DFT results

Within HSE06-D3(BJ)//r²SCAN+rVV10 with a CCSD(T) cluster correction, the etch step (*O)3SiF + CH2F2(g) → (*O)2SiF2 + *OCH2F (CH2F2 breaking the Si-O back bond) on a-SiO2 (4.1 OH/nm²) (at the Si that starts bonded to F at 1.58, O at 1.60, O at 1.61 and O at 1.63 Å, whose 1.63 Å bond breaks, 1.45 nm² cell) (remark: not checked against measurements; one patch of a glass that a learned potential made; one site of one small amorphous model; the reference surface relaxed to a lower form; the surface is metastable, as it has a lower form) is found to have an adsorption energy before reaction (negative if bound) of -0.37 eV and a reaction energy (from the separated reactants to the product) of -1.32 eV.

The reaction SiH3Cl(g) → SiH2Cl* + H* (dissociative adsorption) at two bonded surface atoms (bare Ge and bare Ge) on Ge(110) surface with its remaining dangling bonds terminated by H (1.36 nm² cell) was studied in rev-vdW-DF2//r²SCAN+rVV10 (remark: not checked against measurements), where its adsorption energy before reaction (negative if bound) equals -0.29 eV and its reaction energy (from the separated reactants to the product) equals -1.27 eV.

The reaction NH3(g) → NH2* + H* (dissociative adsorption) at two bonded surface atoms (bare Si and bare Si) on Si(110) surface with its remaining dangling bonds terminated by H (1.25 nm² cell) was studied in rev-vdW-DF2//r²SCAN+rVV10 (remark: not checked against measurements), where its adsorption energy before reaction (negative if bound) equals -1.43 eV and its reaction energy (from the separated reactants to the product) equals -2.25 eV.

The reaction SnCl4(g) + H* → SnCl3* + HCl(g) (exchange with a surface group; the two bonds swap partners) at a surface Ge atom next to Ge on hydrogen-covered silicon (001) 2×1 surface (2.36 nm² cell) was studied in RPBE//r²SCAN+rVV10 (remark: not checked against measurements), where its adsorption energy before reaction (negative if bound) equals 0.38 eV.

Within r²SCAN+rVV10, the reaction NH2* + aniline → NHPh* + NH3 (surface group's replacement) on amorphous Si3N4 with 4.3 NH2 and 4.3 NH per nm² (1.16 nm² cell) (remark: not checked against measurements; one patch of a glass that a learned potential made) is found to have an adsorption energy before reaction (negative if bound) of -0.91 eV and a reaction energy (from the separated reactants to the separated products, at the best site found) of -0.42 eV.

The reaction O-H* + HfCl4 → O-HfCl3* + HCl (first ligand exchange) on hydroxylated ZrO2 (monoclinic) (001), 7.5 bridging OH/nm^2 (1.07 nm² cell) was studied in HSE06-D3(BJ)//r²SCAN+rVV10 (remark: not checked against measurements), where its adsorption energy before reaction (negative if bound) equals -2.99 eV, its reaction energy (from the separated reactants to the separated products) equals -1.81 eV, its reaction energy (from the separated reactants to the separated products, at the best site found) equals -2.29 eV, its reaction energy (from the separated reactants to the adsorbed products, before desorption) equals -2.34 eV and its desorption energy of the gaseous product equals 0.52 eV.

Within rev-vdW-DF2//r²SCAN+rVV10, the reaction AsH3(g) → AsH2* + H* (dissociative adsorption) at the two atoms of one dimer (bare Ge and bare Ge) on clean Ge0.875Sn0.125(001)-(2×1) strained to Ge (−1.9%) (2.56 nm² cell) (remark: not checked against measurements; one random arrangement of the alloy) is found to have an adsorption energy before reaction (negative if bound) of -0.59 eV and a reaction energy (from the separated reactants to the product) of -1.35 eV.

Within r²SCAN+rVV10, the reaction AsH3(g) → AsH2* + H* (dissociative adsorption; AsH2 goes to the Ga atom and H to the P atom) at two bonded surface atoms (bare Ga and bare P) on GaP(110) (clean surface) (1.25 nm² cell) (remark: not checked against measurements) is found to have an adsorption energy before reaction (negative if bound) of -0.72 eV and a reaction energy (from the separated reactants to the product) of -1.03 eV.

The etch step SF6(g) → F (on 1 Ti) + SF5 (on 1 O) (SF6 breaking its S-F bond) on pristine (101) facet of anatase TiO2 (1.16 nm² cell) was studied in RPBE//r²SCAN+rVV10 (remark: not checked against measurements), where its adsorption energy before reaction (negative if bound) equals 0.23 eV and its reaction energy (from the separated reactants to the product) equals -0.11 eV.

The reaction O-H* + SiMe3Cl → O-SiMe3* + HCl (first ligand exchange) on hydroxylated monoclinic HfO2(-111), with 2.3 terminal OH and 2.3 bridging OH per nm² (1.31 nm² cell) was studied in HSE06-D3(BJ)//r²SCAN+rVV10 (remark: not checked against measurements), where its adsorption energy before reaction (negative if bound) equals -0.95 eV, its reaction energy (from the separated reactants to the separated products) equals -0.50 eV, its reaction energy (from the separated reactants to the adsorbed products, before desorption) equals -1.10 eV and its desorption energy of the gaseous product equals 0.60 eV.

Within rev-vdW-DF2//r²SCAN+rVV10, the ligand transfer F* + SiCl2(CH3)2 → Cl* + SiFCl(CH3)2, which hands Cl to a top Al atom (originally bonded to 5 F) on amorphous-phase AlF3 (1.39 nm² cell) (remark: not checked against measurements; one site of one small amorphous model) is found to have an adsorption energy before reaction (negative if bound) of -0.97 eV, a reaction energy (from the separated reactants to the separated products) of -0.10 eV, a reaction energy (from the separated reactants to the adsorbed products, before desorption) of -0.43 eV and a desorption energy of the gaseous product of 0.33 eV.

The reaction GeH4(g) + H* → GeH3* + H2(g) (exchange with a surface group; the molecule's H atom bonds to the surface group's H atom, and the rest of the molecule stays on the surface) at a surface Ga atom on GaN(0001) surface with hydrogen adatoms (H on three top atoms in four, 1.05 nm² cell) was studied in ωB97M-V//r²SCAN+rVV10 (remark: not checked against measurements), where its adsorption energy before reaction (negative if bound) equals -0.67 eV, its reaction energy (from the separated reactants to the separated products) equals -0.42 eV, its reaction energy (from the separated reactants to the adsorbed products, before desorption) equals -0.67 eV and its desorption energy of the gaseous product equals 0.26 eV.

The ligand transfer F* + TiCl4 → Cl* + TiFCl3, which hands Cl to the added Zr atom (originally bonded to 6 F) on β-ZrF4(100) with one added ZrF4 unit (1.54 nm² cell) was studied in RPBE//r²SCAN+rVV10 (remark: not checked against measurements), where its adsorption energy before reaction (negative if bound) equals 1.02 eV, its reaction energy (from the separated reactants to the separated products) equals 0.13 eV, its reaction energy (from the separated reactants to the adsorbed products, before desorption) equals 0.47 eV and its desorption energy of the gaseous product equals -0.34 eV.

The ligand transfer F* + Al(CH3)3 → CH3* + AlF(CH3)2, which hands CH3 to a top Ga atom (originally bonded to 3 F and 2 O; already with 2 CH3 in place of as many F; already 2.8 Å from its original site) on F-terminated β-Ga2O3(010) (11.6 F/nm²) (1.37 nm² cell) was studied in rev-vdW-DF2//r²SCAN+rVV10 (remark: not checked against measurements; the surface is metastable, as it has a lower form), where its adsorption energy before reaction (negative if bound) equals -1.17 eV.

The ligand transfer O* + SF4 → O-SF3* + F*, which hands F to a top Zn atom (originally bonded to 3 O) on bare wz-ZnO(10-10) (1.34 nm² cell) was studied in RPBE//r²SCAN+rVV10 (remark: not checked against measurements), where its adsorption energy before reaction (negative if bound) equals -0.46 eV and its reaction energy (from the separated reactants to the product) equals -0.48 eV.